Calculated properties

a-InGaO (In:Ga = 1:5), O atom (bonded to 3 Ga; 3.21 Å from the defect) at interstitial H (charge -1; as a hydroxyl; nearest metals Ga at 2.3 Å, Ga at 2.4 Å, In at 2.6 Å, Ga at 2.8 Å and Ga at 3.0 Å); LAK on r2SCAN geometries (remark: such values missed their lab check; a learned potential made the glass; metals trap two of the electrons, and in HSE06 such forms are almost never as stable as charge +1); ¹⁷O C_Q 4.09 MHz